DFT results

crystal, symmetry, system, method, remark, result
hexagonal molybdenum monoarsenide (MoAs), P6_3/mmc, -, WC, -, electronic density of states near the Fermi level (within about 0.2 eV) 0.509 states/eV per atom
LaNi4Zn, Cmmm, -, DFT (r2SCAN), -, V/N 14 Å³/atom
tetragonal barium lead oxide, I4/mcm, -1% biaxial strain in the (100) plane, DFT-PBEsol, without LO-TO splitting, top zone-centre optical mode 615 cm⁻¹
monoclinic NiAl2S4, C2/m, -, rVV10, -, density ρ 2.885 g/cm³; average nearest-neighbor distance 2.268 Å; length of lattice vector a 6.328 Å; lattice parameter b 3.651 Å; c lattice constant 12.00 Å; conventional-cell β 90.03 °